First-principles data

| Crystal | Symmetry | System | Method | Remark | Result |
|---|---|---|---|---|---|
| amorphous HfO2 surface with OH at an areal density of 6.7 nm⁻² | - | Si atom (bonded to 4 O, and to O of the surface) of intact adsorbed Si(OEt)4, adsorbed at a surface density of 0.84 × 10¹⁴ per cm² | PBEsol ΔSCF on r2SCAN+rVV10 geometries | its lab check passed, but had no case like this; one small patch, and a learned potential made the glass; a bond of the surface opens | Si 2p3/2 core ionization energy (relative to the vacuum level of the surface with no adsorbate, calibrated using one experimental peak) 107.31 eV |
| TaF5 adsorbate on a bare α-Al2O3(0001) slab | - | non-dissociative adsorption, θ = 0.73 nm⁻² | r2SCAN+rVV10 | not checked against measurements; counts from the monomer, though the vapour can be largely dimers | adsorption energy (negative if bound) -4.62 eV |
| clean RuAl(110) | - | surface Al atom (bonded to 6 Ru and 2 Al, and to Ta of the adsorbate; 0.3 Å below the adsorbate-free surface's top heavy atom) beside intact adsorbed TaCl5, adsorbed at a surface density of 1.00 × 10¹⁴ per cm² | r2SCAN on r2SCAN+rVV10 geometries | at best metastable, as a reacted form is lower | Bader charge on Al in the ground state 1.66 e; Bader atomic charge q(Al) in the core-hole final state, hole charge counted 0.14 e |
| IGZO | P2/m, monoclinic | Ga–vacancy defect pair (Ga_Zn–v_Zn), chemically ordered cations, lowest-energy relaxed structure in each charge state | r2SCAN | not checked against measurements | ΔV_rel (q = -1, EF = EV) -4.0 Å^3; charge-state -1 relaxation volume, Fermi level pinned to the conduction band edge -7.2 Å^3; slope of defect formation energy vs. (001) biaxial tensile strain, charge state -1, Fermi level at VBM -33 meV/%; strain derivative of the defect formation energy under uniaxial tension along [100], charge state -1, Fermi level at the VBM -3 meV/% |